{"compound": "InGa5Te3Se3", "system": "two-dimensional crystal", "method": "HSE", "theoretical largest eigenvalue gap in the neighborhood of the Fermi level [eV]": 2.391, "theoretical highest occupied to lowest unoccupied eigenvalue gap [eV]": 2.391}